DFT results

Ni2CoFe3 (Pmmm); PET-OMat-S (machine-learned potential); cell volume per atom 11.2 Å³/atom
ZnAu2Sr (R-3m); SevenNet-l3i5 (machine-learned potential) (remark: without LO-TO splitting); highest phonon wavenumber at q = 0 (without LO–TO splitting) 137 1/cm
Cd2BeTe3 (P3m1); HSE06; computed band gap 1.90 eV
Mg2NbPd3 (P4/mmm); HSE06; electronic density of states near the Fermi level (within about 0.2 eV) 0.347 states/eV per atom; VRH shear modulus G 62.76 GPa; modulus of elasticity (Hill average) 161.8 GPa; elastic stiffness coefficient c11 229.2 GPa; elastic stiffness coefficient c12 63.58 GPa; elastic stiffness coefficient c13 100.1 GPa
BiSbS2F2 (Pmn2_1); SevenNet-l3i5+D3(BJ) (machine-learned potential); lowest optical phonon frequency at Γ (imaginary shown as negative) -131.5 1/cm
NbC (P-62m); HSE12; computed band gap 0.00 eV [experiment: NbC (NaCl type, Fm-3m): band gap = 0 eV (a metal, no gap)]
Lu2Rh3Ge (R-3m); r2SCAN; crystal density 11.88 g/cc; average nearest-neighbor distance 2.629 angstrom; lattice parameter along the a axis 5.507 angstrom; c 11.67 angstrom; avg. NN distance at the Lu site (16 neighbors) 3.123 angstrom
GaCuGe (F-43m); r2SCAN+rVV10; electronic density of states near the Fermi level (within about 0.2 eV) 0.297 states/eV per atom; avg. Fermi velocity v_F 11.32 10⁵ m/s; direction-averaged Drude plasma frequency 8.011 eV; ⟨ρλ⟩ (orientational average) 9.236 10⁻¹⁶ Ω m²
SnRhIrTi (I-4m2); MS0; cell volume per atom 15.4 Å³/atom
Ti3Au2 (I4/mmm); PBEsol (remark: without LO-TO splitting); highest phonon wavenumber at q = 0 (without LO–TO splitting) 272 1/cm
GaBa2SbO6 (Fm-3m); MACE-MPA-0+D3(BJ) (machine-learned potential); E_form -2.43 eV/atom
Ga5AlSb6 (P3m1); SG4 (remark: doubtful: the gap is so narrow that the bands may be crossed or inverted); computed direct gap E_g,dir 0.117 eV